We ran r2SCAN on an In atom (bonded to 5 O; 2.76 Å from the defect) at interstitial H (charge -1; as a hydroxyl; nearest metals Ga at 2.3 Å, In at 2.5 Å, In at 2.8 Å, In at 3.1 Å and In at 3.4 Å) in amorphous In-Ga-O with In:Ga = 1:1 (remark: not checked against measurements; a learned potential made the glass; metals trap two of the electrons, and in HSE06 such forms are almost never as stable as charge +1; includes a lasting rearrangement of the glass; without the cell's charged background, about 0.2 eV higher per unit of positive charge; with the core hole its sign may differ) and found that its initial-state In 1s binding-energy shift (relative to its element's mean in the defect-free film) is 0.46 eV and its initial-state In 1s binding-energy shift (relative to the same atom without the defect) is 0.20 eV. When the reaction BHCl2* → BCl2* + H* on Rh(111) is calculated with r2SCAN+rVV10//rev-vdW-DF2 (remark: not checked against measurements; the slab's lower magnetic state isn't used), the reaction energy (each species adsorbed separately) is -0.21 eV. When the point defect Hf$_\text{i}$ in monoclinic hafnium oxide (space group P2$_1$/c, No. 14) (charge +3, spin 1/2, about C1 symmetry, nucleus: Hf with 7 O at 2.00 to 2.33 Å and 1 Hf at 2.56 Å, 2.56 Å from the atom with the most spin) is calculated with HSE06 (remark: hardly checked against measurements for such a metal; the orbital term is left out, and may be large; the isotropic part lacks core polarization), the principal ¹⁷⁷Hf hyperfine value (smallest in size) is 3.48 MHz, the principal ¹⁷⁷Hf hyperfine value (middle in size) is 6.72 MHz and the principal ¹⁷⁷Hf hyperfine value (largest in size) is 47.4 MHz. When an O atom (bonded to 1 Ga and 2 Zn; to 1 Ga and 3 Zn without the defect; 2.94 Å from the defect) at an O vacancy (charge 0; the missing O was bonded to 2 Ga and 2 Zn; nearest metals Zn at 1.6 Å, Ga at 1.6 Å, Zn at 2.2 Å, Ga at 2.3 Å and Ga at 3.2 Å) in amorphous Ga-Zn-O with Ga:Zn = 5:1 is calculated with r2SCAN (remark: not checked against measurements; a learned potential made the glass; with the core hole its sign may differ), the initial-state O 1s binding-energy shift (relative to its element's mean in the defect-free film) is -0.59 eV and the initial-state O 1s binding-energy shift (relative to the same atom without the defect) is -0.13 eV. When the decomposition of Si$_2$Cl$_6$* to SiCl$_2$SiCl$_3$* + Cl* over silicon-terminated CoSi$_2$(111) with preadsorbed cobalt (2.7 atoms/nm²) (cell cross-section 1.12 nm^2) is calculated with optB88-vdW//rev-vdW-DF2 (remark: the same calculation in rev-vdW-DF2 missed its lab check on clean surfaces' barriers; DFT didn't follow the whole path; the saddle is mainly another motion than the bond's breaking; it binds differently on the clean surface), the energy of the transition state less that on the clean surface, both relative to the gas is -1.37 eV. When a Si atom (bonded to 3 H and N, and to O of the surface) of intact adsorbed SiH3(NMe2) on bare a-InGaZnO$_4$ surface (at a coverage of 0.86/nm²) is calculated with r2SCAN ΔSCF on r2SCAN+rVV10 geometries (remark: not checked against measurements; one small patch, and a learned potential made the glass; at best metastable, as a reacted form is lower), the core-level Si 2p3/2 binding-energy shift (relative to Si bonded to 3 H and N in gaseous SiH3(NMe2)) is 0.02 eV, the initial-state part of the Si 2p3/2 shift (relative to Si bonded to 3 H and N in gaseous SiH3(NMe2)) is 1.65 eV and the final-state (screening) part of the Si 2p3/2 shift (relative to Si bonded to 3 H and N in gaseous SiH3(NMe2)) is -1.63 eV. We ran PBEsol on the band of the bend of OH bonded to Si (mixed with the Si-O stretch of OH bonded to Si; motion of the slab's own bonds; the 4th highest in wavenumber of 4 such; one mode per cell) at the reacting site before the step O-H* + SiMe3(NMe2) → O-SiMe2(NMe2)* + CH4 on amorphous SiO$_2$ surface carrying 4.1 × 10¹⁴ OH/cm² (supercell cross-section 1.5 nm²) (remark: not checked against measurements; one small patch, and a learned potential made the glass; less sure, as it couples to atoms that were held) and found that its infrared intensity (per cell, field normal to the surface) is 14 km/mol. We ran HISS on V_O with added Cl near the a-HfO$_2$/a-InGa$_3$Zn$_2$O$_8$ interface (0.7 Å into the a-InGa$_3$Zn$_2$O$_8$ from interface 1) (remark: one site in one model; a nearby site is lower; a lower state of another sort isn't counted; a lower structure may be missing; not checked against measurements) and found that its passivation reaction energy (negative if exothermic) exchanging atoms with Cl2 molecules (Fermi level at mid-gap of amorphous InGa3Zn2O8) is -0.18 eV and its passivation reaction energy (negative if exothermic) from HCl, releasing 1/2 H2 (Fermi level at mid-gap of amorphous InGa3Zn2O8) is 0.83 eV. When the reaction [C4H9O3P]H* + MoCl5 → [C4H9O3P]MoCl4* + HCl at a full inhibitor layer of butylphosphonic acid (bound by BuPO3H2 + OH* → PC4H10O3* + H2O; 3.4 per nm²) on amorphous TiO2 with 4.1 OH per nm² (1.46 nm² cell, gas at 10 Pa) is calculated with transition-state theory on optB88-vdW//r2SCAN+rVV10 (remark: not checked against measurements; from a constrained structure, not a true saddle; one patch of a glass that a learned potential made; the products lie above the transition state; with estimated vibrations), the log10 of the net rate per site in s⁻¹, ignoring competing reactions (250 °C) is 0.2, the log10 of the net rate per site in s⁻¹, ignoring competing reactions (400 °C) is 0.4 and the log10 of the net rate per site in s⁻¹, ignoring competing reactions (550 °C) is 0.3. When a tetragonal P4mm KNbO$_3$(001) ferroelectric capacitor with Al(001) electrodes under short-circuit boundary conditions (17 cation planes thick, ending in NbO2, fcc Al strained to fit the film, abrupt single-domain model) is calculated with TASK on r2SCAN+rVV10 geometries (remark: not checked against measurements; sensitive to the k-mesh; carriers spilled into the film in r2SCAN+rVV10, so barriers and fields reflect a pinned band edge, not the interface), the out-of-plane electric field in the film (negative if it opposes the polarization) is 0.0 MV/cm. When Mo(CO)6 adsorbed on β-Si$_3$N$_4$(0001) with 6.0 OH/nm² and 6.0 NH/nm² (simulation cell cross-section 1.50 nm²) is calculated with transition-state theory on HSE06-D3(BJ)//r2SCAN+rVV10 (remark: not checked against measurements; the slab has a lower form), the Arrhenius activation energy of molecular desorption (250 °C) is 0.55 eV, the log10 of the rate constant of molecular desorption in s⁻¹ (150 °C) is 10.5, the log10 of the rate constant of molecular desorption in s⁻¹ (250 °C) is 11.8 and the log10 of the rate constant of molecular desorption in s⁻¹ (350 °C) is 12.6. We ran HSE06 on O-site vacancy in amorphous quaternary In–Ga–Zn–O, In:Ga:Zn = 2:1:1 (sample #1, 171 atoms) (remark: a learned potential made the glass; not checked against measurements; corrected for the glass's own relaxation) and found that its long-range migration barrier from the deepest site (charge +2) is 1.50 eV. We ran rev-vdW-DF2 on an ordered monolayer of the alkyne C14H26 (R-C≡CH → RCC* + ½ H2, R = dodecyl) on adsorbate-free Co(0001) surface (3.81 × 10¹⁴ molecules/cm², 1 per cell) (remark: not checked against measurements) and found that its reaction energy per molecule (from the uncoated surface and the gas, negative if favourable) is -3.00 eV, its reaction energy per area (from the uncoated surface and the gas, negative if favourable) is -11.4 eV/nm² and its work function of the uncoated surface is 5.22 eV. When the gas-phase reaction GaH2(iPr) → GaH + C3H8 is calculated with CCSD(T)//PBE0-D3(BJ) (remark: not checked against measurements), the reaction enthalpy at 298 K is 31.7 kJ/mol. We ran scalar-relativistic PBE0 on the molybdenum–gold neutral-atom pair in isolation (lowest electronic state found, unrestricted calculation) (remark: unlike r2SCAN's) and found that its net number of unpaired spins (1.5 Å apart) is 3. When the etch step *Ti + *NH2 + HF(g) → *Ti-F + NH3(g) (HF turning NH2 into NH3; once the site has reacted with 2 HF) on bare TiN(100) (1.16 nm² cell) is calculated with RPBE//r2SCAN+rVV10 (remark: not checked against measurements; a barrierless path may exist; a higher saddle may lie on the way; its electronic state is in doubt; the saddle covers only a later part of the step), the activation barrier (from the start of the path) is 0.46 eV, the transition-state energy (relative to the separated reactants) is -1.21 eV and the overall barrier (largest rise from any state to a later one, desorption included) is 1.04 eV. We ran HSE06 on r2SCAN geometries on substitutional In on the Si site at the C core of the basal 30° Shockley partial dislocation in silicon carbide (space group P6$_3$mc, No. 186) (4H polytype, Burgers vector 1/3⟨1-100⟩, line along ⟨11-20⟩, glide plane (0001), core structure: glide set, with its core atoms paired along the line, one defect per 12.3 Å of line) (remark: not checked against measurements) and found that its most stable charge state (at the core, Fermi level at mid-gap) is -1 e, its most stable charge state (in the bulk, Fermi level at mid-gap) is -1 e, its transition level above the bulk valence band (0/-1, at the core) is 1.03 eV and its transition level above the bulk valence band (0/-1, in the bulk) is 0.37 eV. When Ta(110)-supported Co2 cluster (putative global minimum, unreacted with the surface) is calculated with r2SCAN+rVV10 (remark: this method missed its lab check; its magnetic state differs between methods; the reference is hcp Co, though this method puts fcc lower), the energy per atom relative to the bulk metal is 0.25 eV. When perovskite CaTiO$_3$ with 1 substitutional Al_Ti and 1 interstitial H in 8 formula units (stress-free P1 cell, most stable ordering found, pseudocubic frame with a ≤ b ≤ c) is calculated with PBEsol (remark: not checked against measurements; includes local shifts around the defects), the mean polar displacement of Ti along a is 0.009 Å, the mean polar displacement of Ti along b is 0.018 Å and the mean polar displacement of Ti along c is 0.050 Å. We ran ωB97X-D3(BJ) on the pre-reaction complex of the gas-phase oxidative addition RhCl(CO) + NH$_3$ → RhH(NH$_2$)Cl(CO) (2S+1 = 3) and found that its N-H distance (bond that the reaction breaks) is 1.02 Å, its N-H Mayer bond order (bond that the reaction breaks) is 0.97, its Rh-N distance (bond that the reaction forms) is 2.30 Å, its Rh-N Mayer bond order (bond that the reaction forms) is 0.31, its Rh-H distance (bond that the reaction forms) is 2.66 Å and its Rh-H Mayer bond order (bond that the reaction forms) is 0.00. We ran rev-vdW-DF2 on the reaction AlH(acac)* → Al(acac)* + H* on Al/Ni-terminated NiAl(110) (acac: acetylacetonate) (remark: this method puts whole depositions too far uphill) and found that its reaction energy (each species adsorbed separately) is -0.06 eV. We ran optB86b-vdW on a 3-layer stack of WSi2N4 in AbBcBbA BaAcAaB AbBcBbA stacking (sites labeled bottom to top, uppercase for anions and lowercase for cations) (remark: not checked against measurements) and found that its mean electrostatic potential at layer 2's atoms minus layer 1's (from the bottom) is 5.3 mV and its mean electrostatic potential at layer 3's atoms minus layer 2's (from the bottom) is -5.3 mV. We ran r2SCAN+rVV10 on a regular Hf-O bond near the interface of amorphous HfO2 on monolayer WS2 (2.2 Å into the amorphous HfO2 from interface 1, total charge 0, reaction: Hf-O + H2 → Hf-H + H-O) (remark: one path at one site in one model; not checked against measurements) and found that its energy of the initial state relative to the neutral site alone and H2 in the gas is 0.38 eV, its energy of the transition state relative to the neutral site alone and H2 in the gas is 0.99 eV and its energy of the final state relative to the neutral site alone and H2 in the gas is 0.83 eV. We ran DD-RSH-CAM on Au on Al's site in wurtzite AlN (space group P63mc) and found that its emission width at 300 K (hole capture at charge -2) is 0.54 eV.